r2SCAN-D4//PBE0-D3(BJ) predicts that the gas-phase reaction Ni(CO)3(py) → Ni(CO)2(py) + CO (py: pyridine) (remark: this method missed its lab check) has a bond dissociation enthalpy at 298 K of 132.4 kJ/mol. PBE0-D3(BJ) gives the gas-phase reaction NBr2 → NBr + Br (remark: not checked against measurements) a bond dissociation enthalpy at 298 K of 157.7 kJ/mol and a reaction entropy at 298 K and 1 bar of 116 J/(mol K). PBE0-D3(BJ) predicts that the gas-phase reaction AgI → Ag + I has a bond dissociation enthalpy at 298 K of 230.3 kJ/mol and a reaction entropy at 298 K and 1 bar of 89 J/(mol K). CCSD(T)//PBE0-D3(BJ) predicts that the gas-phase reaction InI3 → InI2 + I (remark: not checked against measurements) has a bond dissociation enthalpy at 298 K of 247.1 kJ/mol.